DFT results

## Co$_2$Ga$_2$La (space group P4/nmm)
PBEsol results
electronic density of states near the Fermi level (within about 0.2 eV): 0.652 states/eV per atom
G$_{VRH}$: 36.65 GPa
Hill-averaged Young's modulus: 99.62 GPa
second-order elastic constant C$_{11}$: 175.8 GPa
second-order elastic constant C$_{12}$: 76.20 GPa
second-order elastic constant C$_{13}$: 98.38 GPa